(111)-oriented germanium in which every top surface atom carries one Cl atom, etch step (*Ge)3GeCl + HF(g) → (*Ge)2GeClF + *GeH (HF breaking the Ge-Ge back bond), 1.25 nm² cell; r²SCAN+rVV10; Ge-F distance at the transition state (a bond that the reaction forms) 1.91 Å; Ge-H distance at the transition state (a bond that the reaction forms) 1.73 Å; fluorine–hydrogen separation in the transition state for the bond that breaks 1.17 Å; TS bond distance of the Ge–Ge bond cleaved in the reaction 3.17 Å; lower bound on the magnitude of the TS imaginary frequency 650 1/cm